- single Al adatom on the Al_0.75W_0.25 surface alloy on Al(111) (alloyed in the top layer only): RPBE (remark: not checked against measurements; the added element's arrangement is assumed) lowest-barrier direction's hop activation energy 0.594 eV, barrier for replacement of a surface-layer atom by the adatom (exchange process) 0.023 eV
- isolated Cu atom adsorbed on Ru(0001) covered by two pseudomorphic Ni overlayers: r2SCAN+rVV10 (remark: not checked against measurements; a lower route may have been missed; a lower site may have been missed; the adatom is metastable, as it's lower once it enters or rearranges the surface; it's partly embedded in the top layer; the added element's arrangement is assumed) lowest-barrier direction's hop activation energy 0.194 eV, barrier for replacement of a surface-layer atom by the adatom (exchange process) 0.190 eV
- single Co adatom on monolayer h-BN under 1.5% of biaxial tension: rev-vdW-DF2 (remark: the same calculation in r2SCAN+rVV10 missed its lab check on barriers; a closer site of lower spin may have been missed) lowest-barrier direction's hop activation energy 0.126 eV
- a single Mg adatom on bare NiSi(010), in the setting Pnma, whose b is the shortest axis: r2SCAN+rVV10 (remark: this method missed its lab check on barriers; probably depends on the cell's size; the thin slab distorts; the surface is metastable, as it has a lower form) lowest-barrier direction's hop activation energy 0.577 eV, second-lowest directional hopping barrier for surface diffusion 1.078 eV
- Zr/Ti(0001) (single adatom): PBEsol (remark: the same calculation in r2SCAN+rVV10 missed its lab check on barriers; the program warned about an electronic state) lowest-barrier direction's hop activation energy 0.088 eV
- a single Y adatom on TiN(111), with a full layer of O in the places of the next N: rev-vdW-DF2 (remark: the same calculation in r2SCAN+rVV10 missed its lab check on barriers; an idealized termination) lowest-barrier direction's hop activation energy 0.828 eV
- Cr/W(100) (single adatom): RPBE (remark: the same calculation in r2SCAN+rVV10 missed its lab check on barriers; functionals disagree on its spin) lowest-barrier direction's hop activation energy 0.931 eV, second-lowest directional hopping barrier for surface diffusion 1.058 eV, barrier for replacement of a surface-layer atom by the adatom (exchange process) 1.740 eV
- single Ag adatom on bare rutile TiO2(110): r2SCAN+rVV10 (remark: this method missed its lab check on barriers; the search for paths was incomplete; may depend on the cell and k-mesh; depends on the slab's thickness) lowest-barrier direction's hop activation energy 0.024 eV
- a single Co adatom on Mo(110) with Ta in a quarter of its top layer: PBEsol (remark: not checked against measurements; functionals disagree on its spin; the added element's arrangement is assumed) lowest-barrier direction's hop activation energy 0.722 eV
- a single In adatom on bare θ-TaN(0001), ending in Ta: r2SCAN+rVV10 (remark: this method missed its lab check on barriers; the program warned about an electronic state; the slab's magnetism may be an artefact) lowest-barrier direction's hop activation energy 0.110 eV
- Ni/Ir(110) (single adatom): PBEsol (remark: the same calculation in r2SCAN+rVV10 missed its lab check on barriers) lowest-barrier direction's hop activation energy 0.753 eV, second-lowest directional hopping barrier for surface diffusion 1.420 eV, barrier for replacement of a surface-layer atom by the adatom (exchange process) 1.378 eV
- single Au adatom on one-layer MoSe₂: PBEsol (remark: the same calculation in r2SCAN+rVV10 missed its lab check on barriers; the search for paths was incomplete) lowest-barrier direction's hop activation energy 0.096 eV